| Crystal | Symmetry | Case | Functional | Remark | Result | measured |
|---|---|---|---|---|---|---|
| orthorhombic titanium monosilicide | Cmmm | - | r²SCAN | - | lowest ω_opt(Γ) (< 0 if imaginary) 148.9 cm^-1 | - |
| monoclinic Zr7TiSi8 | Cm | - | PET-OMAD-S (machine-learned potential) | - | lowest ω_opt(Γ) (< 0 if imaginary) 130.3 cm^-1 | - |
| tetragonal AuGaSe2 | P-4m2 | - | PBEsol+D3(BJ) | - | lowest ω_opt(Γ) (< 0 if imaginary) -32.72 cm^-1 | - |
| orthorhombic LiSnNO | Pmmn | - | GGA-PBEsol | - | lowest ω_opt(Γ) (< 0 if imaginary) 117.9 cm^-1 | - |
| monoclinic Cd6SSeTe4 | Cm | - | MACE-MPA-0 (machine-learned potential) | - | lowest ω_opt(Γ) (< 0 if imaginary) 21.64 cm^-1 | - |
| tetragonal Ba2Ni3PtP8 | P-4m2 | - | SevenNet-l3i5 (machine-learned potential) | - | lowest ω_opt(Γ) (< 0 if imaginary) 30.26 cm^-1 | - |
| Pb3Nb2HfO9 | P-3m1 | - | MACE-MPA-0 (machine-learned potential) | - | lowest ω_opt(Γ) (< 0 if imaginary) -53.82 cm^-1 | - |
| cubic SrNbF6 | Fm-3m | - | GGA-PBEsol | - | lowest ω_opt(Γ) (< 0 if imaginary) 35.07 cm^-1 | - |
| Rb2CaSe2O8 | R-3m | - | SevenNet-l3i5 (machine-learned potential) | - | lowest ω_opt(Γ) (< 0 if imaginary) -42.12 cm^-1 | - |
| triclinic C10H4N2S2 | P-1 | at p = 4 GPa | PET-OMAD-S+D3(BJ) (machine-learned potential) | - | lowest ω_opt(Γ) (< 0 if imaginary) 88.61 cm^-1 | - |
| orthorhombic RhIn3 | Pnma | - | MACE-MPA-0 (machine-learned potential) | - | lowest ω_opt(Γ) (< 0 if imaginary) 43.49 cm^-1 | - |
| trigonal GaAlPSb | P3m1 | shear strain of +2.25% between the [0001] and [11-20] directions | r²SCAN | - | lowest ω_opt(Γ) (< 0 if imaginary) 57.13 cm^-1 | - |
| Ta3TiC2Ge2 | P3m1 | - | PET-MAD-S 1.6 (machine-learned potential) | - | lowest ω_opt(Γ) (< 0 if imaginary) 74.14 cm^-1 | - |
| cubic Ta5W3 | Im-3m | - | EAM (force field) | - | lowest ω_opt(Γ) (< 0 if imaginary) 84.37 cm^-1 | - |
| MgNi2 | Pnma | - | HSE | - | lowest ω_opt(Γ) (< 0 if imaginary) 69.79 cm^-1 | - |
| trigonal Rb2PtC6N6 | P-31m | - | GGA-PBEsol | - | lowest ω_opt(Γ) (< 0 if imaginary) 26.83 cm^-1; orientationally averaged electronic relative permittivity εr,∞ 2.239; mean long-wavelength refractive index 1.496; birefringence (ne − no) 0.017 | Rb2PtC6N6 (phase not stated): refractive index = 1.478 (single crystal, least principal value) |
| hexagonal Mg3RuPd2Pb3 | P-62m | - | PET-OMAD-S (machine-learned potential) | - | lowest ω_opt(Γ) (< 0 if imaginary) 67.40 cm^-1 | - |
| monoclinic Co2Cu2Ni3 | Cm | - | EAM (force field) | - | lowest ω_opt(Γ) (< 0 if imaginary) 137.1 cm^-1 | - |
| monoclinic NiTlS | C2/m | - | HSE | doubtful: it relaxed to a cell whose proportions differ from the given one's by over 8% | lowest ω_opt(Γ) (< 0 if imaginary) 36.87 cm^-1 | - |
| trigonal GaAl2P3 | P3m1 | under uniaxial strain of -0.8% in the [0001] direction | GFN1-xTB (tight binding) | - | lowest ω_opt(Γ) (< 0 if imaginary) 73.24 cm^-1 | - |
| orthorhombic In6AsSb5 | Pmm2 | - | GGA-PBEsol | - | lowest ω_opt(Γ) (< 0 if imaginary) 34.30 cm^-1 | - |
| tetragonal PdSi2 | I4/mmm | - | PET-MAD-S 1.6 (machine-learned potential) | doubtful: it relaxed to a cell whose proportions differ from the given one's by over 8% | lowest ω_opt(Γ) (< 0 if imaginary) 150.8 cm^-1 | - |
| tetragonal NdSBr | P4/nmm | - | GGA-PBEsol | - | lowest ω_opt(Γ) (< 0 if imaginary) 58.79 cm^-1 | - |
| MgPt5Pd2 | I4/mmm | - | MACE-MPA-0 (machine-learned potential) | - | lowest ω_opt(Γ) (< 0 if imaginary) 69.90 cm^-1 | - |
| orthorhombic Ba2IrAuCd4 | Amm2 | - | SevenNet-l3i5 (machine-learned potential) | - | lowest ω_opt(Γ) (< 0 if imaginary) 35.25 cm^-1 | - |
| cubic Co8Mn3FeGa4 | Pm-3m | - | GGA-PBEsol | - | lowest ω_opt(Γ) (< 0 if imaginary) 114.3 cm^-1 | - |
| hexagonal Cr2ZnN | P6_3/mmc | - | GGA-PBEsol | - | lowest ω_opt(Γ) (< 0 if imaginary) 86.88 cm^-1 | - |
| Mo3AlC2 | P63/mmc | - | PET-OMat-S (machine-learned potential) | - | lowest ω_opt(Γ) (< 0 if imaginary) 54.73 cm^-1 | - |
| Zn2CdO3 | Cmc21 | - | HSE | - | lowest ω_opt(Γ) (< 0 if imaginary) 79.63 cm^-1 | - |
| tetragonal zinc nitride | I4/mmm | - | MACE-MPA-0 (machine-learned potential) | - | lowest ω_opt(Γ) (< 0 if imaginary) 96.18 cm^-1 | - |
| hexagonal NpPd3 | P6_3/mmc | - | GGA-PBEsol | - | lowest ω_opt(Γ) (< 0 if imaginary) 57.91 cm^-1 | - |
| monoclinic Ir6Pt | C2/m | - | GGA-PBEsol | - | lowest ω_opt(Γ) (< 0 if imaginary) 130.6 cm^-1 | - |